the reaction CH3CH2OH* → CH3CHOH* + H* on Mo(110) precovered with 5.3 I per nm², 1.12 nm² cell; harmonic transition-state theory on rev-vdW-DF2 (remark: this method missed its lab check on clean surfaces' barriers; the barrier may be too high, as the path starts above the reactants' lowest state); log10 of the reactive sticking coefficient at 300 °C, neglecting site blocking by the layer -5.6
the reaction Ru(C2H5)Cp(CO)2* → Ru(CH3CH)Cp(CO)2* + H* on Ru(10-15) precovered with 8.9 CO per nm², 1.69 nm² cell; harmonic transition-state theory on rev-vdW-DF2 (remark: this method missed its lab check on clean surfaces' barriers; any barrier to entering the layer is left out; may be too fast, as any rise to the separated fragments isn't counted); log10 of the reactive sticking coefficient at 300 °C, neglecting site blocking by the layer 0.0
transfer of one hydrogen atom from CH₃CH₂I* to the surface, leaving CH₃CHI*, on Rh(111) initially covered with 1.9 Cp rings/nm², 1.57 nm² cell; harmonic transition-state theory on rev-vdW-DF2 (remark: this method missed its lab check on clean surfaces' barriers; any barrier to entering the layer is left out; only an estimate, as no saddle converged; may be too fast, as any rise to the separated fragments isn't counted; a reactant or product has no intact minimum; further bonds break past the saddle); log10 of the reactive sticking coefficient at 300 °C, neglecting site blocking by the layer 0.0